crystal; symmetry; system; method; remark; net magnetization [μB/atom]
V2MoO6; P42/mnm; (100) surface, 9.3 Å film; v2-sregTM; doubtful; 0.11
ZrAuCu; -; thin (100)-oriented layer, t ≈ 8 Å, outermost Au atoms replaced with Pt; PBEsol; doubtful; 0.10
VOBr2; Immm; -; TM; -; 0.25
MnSb2; Pa-3; (111) surface, 11.2 Å film; r2SCAN; -; 1.11
ScMnRuSi2; I-4m2; -; HSE06; -; 0.60
orthorhombic Cr2O3(010); Immm; t_film = 7.7 Å; PBEsol; not the ground state; 1.20
tetragonal Co2AuCuN; P4/mmm; -; r2SCAN; -; 0.61
MgNi5; -; (010) film, about 11 Å thick, with Pt for the outermost Ni; mBEEF; -; 0.32
CsCuF3; P4/mbm; (101) surface, 8.4 Å film; r²SCAN+D3(BJ); -; 0.20
hexagonal Y6FeSn2(10-10); P-62m; t_film = 13.9 Å; HSE06; -; 0.12
CuPbF6; R-3; -; HSE06; -; 0.12
Fe2Co2Ge; -; (0001) film, about 12 Å thick (on the ordered crystal's own axes), with Ni for the outermost Fe; PBEsol+SOC; -; 1.16
cubic FeRhPdZn(110); F-43m; t_film = 6.3 Å; HISS; -; 1.09
tetragonal YbCr2Si2(100); I4/mmm; t_film = 7.4 Å; PBEsol+SOC; "doubtful; 4f moments left out"; 0.27
monoclinic NdSBr; P21/c; -; PBEsol; -; 1.00
monoclinic FePd8Ni2; C2/m; -; r2SCAN; -; 0.72